DFT results

Q: What does r2SCAN+rVV10 give for the reaction Mo(cht)(CO)3 → Mo(cht)(CO)2* + CO (Mo(cht)(CO)3 = tricarbonyl(cycloheptatriene)molybdenum) on TiN(111) with a full monolayer of O at the next-layer N lattice sites and 1/3 ML H bonded to O (0.93 nm² surface unit cell)?
A: The zero-point energy difference between the transition state and the separated reactants is -0.03 eV.

Q: What does transition-state theory on optB88-vdW//r2SCAN+rVV10 give for the reaction Mo(CO)6 → Mo(CO)5* + CO* at a full inhibitor layer of butyltrihydroxysilane (bound by Si(nBu)(OH)3 → SiC4H11O3* + ½ H2; 5.2 per nm²), less one molecule per cell, on bare Mo(110) surface (1.54 nm² surface unit cell, gas-phase pressure of 10 Pa) (remark: not checked against measurements; from a constrained structure, not a true saddle; the reference layer relaxed to a lower form; with estimated vibrations)?
A: The activation energy for reaction out of the adsorbed state from the Arrhenius equation at 250 °C is 4.50 eV, the base-10 logarithm of the unimolecular rate constant from the adsorbed state in s⁻¹ at 250 °C is -34.4 and the decadic logarithm of the reaction probability per incident molecule at 250 °C is -45.7.